Calculated properties

compound, case, functional, remark, result
isolated Mg⁰–Cr⁰ atom pair, "lowest-lying state found, unrestricted orbitals", scalar-relativistic ωB97M-V, unlike r2SCAN's, number of spin-up minus spin-down electrons with the atoms 1.3 Å apart 2; number of spin-up minus spin-down electrons with the atoms 1.4 Å apart 6; number of spin-up minus spin-down electrons with the atoms 1.5 Å apart 6
an isolated pair of neutral I and Lu atoms, "lowest electronic state found, spin-unrestricted", scalar-relativistic r2SCAN, -, number of spin-up minus spin-down electrons with the atoms 2.2 Å apart 0.00; number of spin-up minus spin-down electrons with the atoms 2.4 Å apart 0.00
isolated Ga⁰–Kr⁰ atom pair, "lowest-lying state found, unrestricted orbitals", scalar-relativistic r2SCAN, -, number of spin-up minus spin-down electrons with the atoms 1.2 Å apart 1; number of spin-up minus spin-down electrons with the atoms 1.3 Å apart 1; number of spin-up minus spin-down electrons with the atoms 1.4 Å apart 1; number of spin-up minus spin-down electrons with the atoms 1.5 Å apart 1; number of spin-up minus spin-down electrons with the atoms 1.6 Å apart 1; number of spin-up minus spin-down electrons with the atoms 1.8 Å apart 1
isolated Y⁰–Pb⁰ atom pair, "lowest-lying state found, unrestricted orbitals", scalar-relativistic r2SCAN, "spin-contaminated, so the true ground state's may differ", number of spin-up minus spin-down electrons with the atoms 0.5 Å apart 3; number of spin-up minus spin-down electrons with the atoms 2.4 Å apart 1; number of spin-up minus spin-down electrons with the atoms 2.6 Å apart 1
isolated Sb⁰–Ir⁰ atom pair, "lowest-lying state found, unrestricted orbitals", scalar-relativistic r2SCAN, -, number of spin-up minus spin-down electrons with the atoms 0.4 Å apart 0.00; number of spin-up minus spin-down electrons with the atoms 0.45 Å apart 0.00; number of spin-up minus spin-down electrons with the atoms 0.5 Å apart 2; number of spin-up minus spin-down electrons with the atoms 0.7 Å apart 2; number of spin-up minus spin-down electrons with the atoms 0.8 Å apart 2; number of spin-up minus spin-down electrons with the atoms 0.9 Å apart 2
isolated I⁰–Re⁰ atom pair, "lowest-lying state found, unrestricted orbitals", scalar-relativistic ωB97M-V, unlike r2SCAN's, number of spin-up minus spin-down electrons with the atoms 0.6 Å apart 2; number of spin-up minus spin-down electrons with the atoms 1.6 Å apart 4; number of spin-up minus spin-down electrons with the atoms 2.4 Å apart 4
isolated Rh⁰–Pt⁰ atom pair, "lowest-lying state found, unrestricted orbitals", scalar-relativistic MP2, unlike r2SCAN's, number of spin-up minus spin-down electrons with the atoms 1.3 Å apart 1; number of spin-up minus spin-down electrons with the atoms 2 Å apart 1
isolated Be⁰–Ta⁰ atom pair, "lowest-lying state found, unrestricted orbitals", scalar-relativistic LDA, unlike r2SCAN's, number of spin-up minus spin-down electrons with the atoms 1.8 Å apart 1
an isolated pair of neutral S and Ar atoms, "lowest electronic state found, spin-unrestricted", scalar-relativistic ωB97M-V, unlike r2SCAN's, number of spin-up minus spin-down electrons with the atoms 0.15 Å apart 0.00; number of spin-up minus spin-down electrons with the atoms 0.2 Å apart 0.00; number of spin-up minus spin-down electrons with the atoms 0.25 Å apart 0.00; number of spin-up minus spin-down electrons with the atoms 0.7 Å apart 2
an isolated pair of neutral Cd and Bi atoms, "lowest electronic state found, spin-unrestricted", scalar-relativistic r2SCAN, -, number of spin-up minus spin-down electrons with the atoms 1.6 Å apart 1; number of spin-up minus spin-down electrons with the atoms 1.8 Å apart 1; number of spin-up minus spin-down electrons with the atoms 2 Å apart 1; number of spin-up minus spin-down electrons with the atoms 2.2 Å apart 1; number of spin-up minus spin-down electrons with the atoms 2.4 Å apart 1; number of spin-up minus spin-down electrons with the atoms 2.6 Å apart 3
isolated O⁰–Kr⁰ atom pair, "lowest-lying state found, unrestricted orbitals", scalar-relativistic MP2, unlike r2SCAN's, number of spin-up minus spin-down electrons with the atoms 0.25 Å apart 2
isolated Tc⁰–Hg⁰ atom pair, "lowest-lying state found, unrestricted orbitals", scalar-relativistic ωB97M-V, unlike r2SCAN's, number of spin-up minus spin-down electrons with the atoms 0.8 Å apart 1; number of spin-up minus spin-down electrons with the atoms 1.5 Å apart 1; number of spin-up minus spin-down electrons with the atoms 2 Å apart 3
isolated Ba⁰–Re⁰ atom pair, "lowest-lying state found, unrestricted orbitals", scalar-relativistic r2SCAN, -, number of spin-up minus spin-down electrons with the atoms 1.6 Å apart 1; number of spin-up minus spin-down electrons with the atoms 1.8 Å apart 1; number of spin-up minus spin-down electrons with the atoms 2 Å apart 3; number of spin-up minus spin-down electrons with the atoms 2.2 Å apart 3; number of spin-up minus spin-down electrons with the atoms 2.4 Å apart 3
an isolated pair of neutral Cl and Zr atoms, "lowest electronic state found, spin-unrestricted", scalar-relativistic CCSD(T), unlike r2SCAN's, number of spin-up minus spin-down electrons with the atoms 1 Å apart 1; number of spin-up minus spin-down electrons with the atoms 1.3 Å apart 1
isolated Ti⁰–Pb⁰ atom pair, "lowest-lying state found, unrestricted orbitals", scalar-relativistic CCSD(T), unlike r2SCAN's, number of spin-up minus spin-down electrons with the atoms 1.8 Å apart 0.00; number of spin-up minus spin-down electrons with the atoms 2 Å apart 0.00; number of spin-up minus spin-down electrons with the atoms 2.2 Å apart 2
an isolated pair of neutral Sr and Lu atoms, "lowest electronic state found, spin-unrestricted", scalar-relativistic CCSD(T), "less sure, as one determinant describes the pair poorly; unlike r2SCAN's", number of spin-up minus spin-down electrons with the atoms 0.5 Å apart 1